{"compound": "In4GaTe4Se", "space_group": "No. 44", "system": "neutral Te vacancy (V_Te) (site 1 of 4), 30-atom supercell", "method": "r2SCAN", "mean outward shift of the defect site's first shell of neighbours [Å]": -0.296, "largest shift of a host atom [Å]": 0.770}